r²SCAN predicts that the (001) surface of YbBr2 (space group Pnnm) (10.6 Å film) (remark: 4f levels left out) has an ionization energy of 6.76 eV.
mTASK predicts that an isolated sheet of ordered Hf$_{0.25}$Zr$_{0.25}$Ti$_{0.5}$Se$_2$ has an ionization energy of 5.62 eV.
HSE predicts that the (001) surface of ScBi3S6 (space group P21/m) (11.0 Å film) has an ionization energy of 5.04 eV.
HSE gives the (11-20) face of BaIrGaO$_6$ (space group P312) (film thickness 10.4 Å) an ionization energy of 6.73 eV.
HSE predicts that the (110) face of GdCuS$_2$ (space group P2$_1$/c) (film thickness 9.3 Å) has an ionization energy of 5.19 eV.
HSE predicts that the (010) face of lithium platinate (space group C2/m) (film thickness 9.0 Å) has an ionization energy of 6.01 eV.
WC predicts that the (0001) surface of Sn (space group P63/mmc) (3.8 Å film, hydrogen-capped) has an ionization energy of 4.90 eV.
HSEsol predicts that the (010) face of ordered Rb$_{0.5}$K$_{0.5}$Au (space group Amm2) (film thickness 4.7 Å) has an ionization energy of 1.87 eV.
DFT-LDA gives the (100) face of CsTl$_4$I$_5$ (space group Immm) (film thickness 9.9 Å) an ionization energy of 5.27 eV.
HISS+SOC predicts that the (100) face of silver gallium ditelluride (space group P2$_1$/c) (film thickness 7.6 Å) has an ionization energy of 5.49 eV.
SCAN gives the (0001) face of hexagonal YH$_3$O$_3$ (space group P6$_3$/m) (film thickness 8.7 Å) an ionization energy of 5.64 eV.
HSE predicts that the (010) face of ordered Cd$_{0.4}$Hg$_{0.6}$S$_{0.6}$Se$_{0.4}$ (space group Imm2) (film thickness 6.3 Å) has an ionization energy of 5.89 eV.
DFT-LDA gives the (100) face of MgGaAs (space group C2) (film thickness 14.8 Å) an ionization energy of 4.53 eV.
HISS gives a sheet of AgInP2Se6 (space group P-31c) (4 layers) an ionization energy of 6.39 eV.
r2SCAN+D3(BJ) gives a sheet of ZrP2O6F2 (space group P-3m1) (2 layers) an ionization energy of 8.31 eV.
GAM predicts that the (110) surface of LaTaO4 (space group Cmc21) (7.6 Å film) has an ionization energy of 5.61 eV.
r²SCAN predicts that the (100) surface of InPS2Se2 (space group C2) (14.7 Å film) has an ionization energy of 6.21 eV.
HSE predicts that the (010) face of Ga$_4$N$_2$PAs (space group Cm) (film thickness 5.3 Å) has an ionization energy of 5.68 eV.
GGA-PBEsol predicts that the (110) face of In$_2$NAs (space group Pmc2$_1$) (film thickness 10.1 Å) has an ionization energy of 5.05 eV.
DFT-LDA predicts that the (010) face of CaBi$_2$O$_4$ (space group Fdd2) (film thickness 11.9 Å) has an ionization energy of 4.41 eV.
v2-sregTM predicts that a sheet of BSe (space group Fmm2) (4 layers) has an ionization energy of 5.39 eV.
DFT-LDA predicts that the (100) surface of NaLi2AgI4 (space group I-42m) (16.5 Å film) has an ionization energy of 5.87 eV.
r²SCAN gives the (110) surface of YScN2 (space group I41/amd) (16.6 Å film) an ionization energy of 3.16 eV.
MS-PBEl gives a (010)-oriented slab of BeZnS$_2$ (~12 Å slab cut parallel to {10-10} of the hexagonal parent structure, with Te occupying the outermost S sites) an ionization energy of 4.31 eV.
HSEsol predicts that the (010) face of strontium metatantalate (space group C2/m) (film thickness 7.7 Å) has an ionization energy of 7.47 eV.
MGGAC gives the (110) face of Ba$_2$Ta$_2$O$_7$ (space group C2/m) (film thickness 18.6 Å) an ionization energy of 6.51 eV.
HSE predicts that the (110) face of MgLa$_2$O$_4$ (space group Cmce) (film thickness 5.0 Å) has an ionization energy of 5.17 eV.
HSE06@PBE predicts that an isolated sheet of PbSnTe$_2$ (space group Amm2) (1-layer-thick film) (remark: doubtful) has an ionization energy of 4.25 eV.
r2SCAN+D3(BJ)-ATM gives the (010) surface of In2Ga3P2Sb3 (space group Cm) (4.2 Å film) an ionization energy of 5.23 eV.
r²SCAN gives the (100) face of LaCuO$_3$ (space group Pbcm) (film thickness 8.0 Å) an ionization energy of 5.09 eV.
HSE gives the (110) surface of RaO (space group Fm-3m) (22.1 Å film) an ionization energy of 3.08 eV.
DFT-LDA predicts that the (10-10) face of ScAl$_5$N$_6$ (space group P31m) (film thickness 4.8 Å) has an ionization energy of 5.88 eV.